First-principles data

When the (11-20) surface of Ti (P6/mmm) (4.5 Å film) is calculated with PBE, the work function is 3.91 eV. When Ti (P63/mmc) is measured, the work function is 4.17 eV (photoelectric).

When As3 B12 Bi2 P6 Sb1 (Pm, No. 6) is calculated with r2SCAN, the mean distance from Sb to its 4 nearest neighbours is 2.219 Å and the mean distance from Bi to its 4 nearest neighbours is 2.277 Å.

When a (0001)-oriented surface of corundum-type In2O3 (9.8 Å slab) is calculated with HSE06@PBE, the calculated band gap is 2.64 eV. In experiments on bulk In2O3 (corundum type, R-3c), the band gap is 3.0 eV (approximate).

We ran PBEsol on a slab cut parallel to the (111) plane of H2 Ti1 (thickness ≈ 8 Å, F substituted for the outermost H) and found that its density of states within about 0.2 eV of the Fermi level is 0.641 states/eV per atom.

We ran LAK on Sn3PbSSe2Te (Pmmm) and found that its energy of formation is -0.36 eV/atom.

When a two-dimensional (2D) nanosheet of Al1 Ga3 In4 Se4 Te4 is calculated with PW91 (remark: doubtful: it includes the strain energy of another functional's geometry), the energy of formation is -0.41 eV/atom.

We ran LDA on Au2 Cu2 In1 Sn3 (P3m1, No. 156) and found that its density of states within about 0.4 eV of the Fermi level is 0.315 states/eV per atom.

When the neutral Ge vacancy (site 5 of 5) in Ge4 Sn1 (Cm, No. 8) (30-atom supercell) is calculated with PBEsol, the mean outward shift of the defect site's first shell of neighbours is -0.480 Å and the largest shift of a host atom is 0.559 Å.

When IrCoGeSi (P21) is calculated with SevenNet-l3i5 (machine-learned potential) (remark: without LO-TO splitting), the top optical phonon is 415 cm-1.

We ran PBEsol on Cd1 Ga1 In1 O4 (R3m, No. 160) and found that its hole mass (harmonic mean over directions) is 1.335 m_e.

When a (001) film of MnO (about 11 Å thick, with Ni for the outermost Mn) is calculated with PBE, the density of states within about 0.2 eV of the Fermi level is 0.712 states/eV per atom and the spin polarisation near the Fermi level is -39.33 %.

When Hf1 O8 Si1 Ti2 (Pm, No. 6) is calculated with PBEsol, the lattice constant a is 4.545 Å, the lattice constant b is 2.953 Å, the lattice constant c is 9.145 Å and the β of the conventional cell is 90.80 °.